First-principles data

We ran TASK on r2SCAN geometries on MgZnO2, Pmc2₁ phase, with 6.25% of Zn replaced by Ta (1.3 × 10^21 cm^-3) (ordered alloy, periodic neutral dopants, undoped r2SCAN lattice parameters, site sym. m, w/o SOC) (remark: not checked against measurements; another form is close in energy, and other methods may prefer it; dopant states pin the Fermi level, so the carrier count is an estimate) and found that its mean energy of the third-lowest Ta d level in the conduction band (above the valence band edge) is 6.02 eV, its bottom of the third-lowest Ta d level in the conduction band (above the valence band edge) is 5.82 eV, its top of the third-lowest Ta d level in the conduction band (above the valence band edge) is 6.24 eV, its filling of the third-lowest Ta d level in the conduction band is 0.0 % and its share on Ta of the third-lowest Ta d level in the conduction band is 58 %.